Calculated properties

an As vacancy near the interface of Al2O3 on cation-terminated In0.5Ga0.5As(001), 4.8 Å into the In0.5Ga0.5As from interface 2, the lower cation-terminated (001) face of In0.5Ga0.5As against Al2O3, at a site bonded to 2 Ga + 2 In by TASK (remark: one site in one model; one charge is only metastable; the defect moves or rebonds away from this site; includes a wider rearrangement of the stack; not converged with the cell's size; the same calculation in HSE06 missed its lab check) → -2/-3 CTL relative to the In$_{0.5}$Ga$_{0.5}$As VBM 0.99 eV